rev-vdW-DF2 gives SiF4 adsorbed on the Ni/Si-terminated NiSi(111) surface (remark: this method missed its lab check on binding energies) a free energy of adsorption with harmonic vibrational contributions at 200 °C and 10 Pa of 0.85 eV, a free energy of adsorption with harmonic vibrational contributions at 300 °C and 10 Pa of 1.06 eV and a free energy of adsorption with harmonic vibrational contributions at 400 °C and 10 Pa of 1.27 eV.